Computed values

Calculations on La on Mo's site in a stack of amorphous Al2O3 between Mo(110) electrodes (0.8 Å from the electrode's outer plane at interface 1, at a site bonded to 3 Al + 10 Mo, 8.9×10¹³ per cm²) with hybrid DFT (HSE06) (remark: one site in one model) yield a net atomic charge of La from Bader analysis of 0.93 e. Calculations on La on Ti's site in a stack of monoclinic HfO2(010) between TiN(001) electrodes (1.0 Å from the electrode's outer plane at interface 1, at a site bonded to 5 N + 1 O, 9.4×10¹³ per cm²) with DFT-PBEsol (remark: one site in one model) yield a net atomic charge of La from Bader analysis of 1.86 e.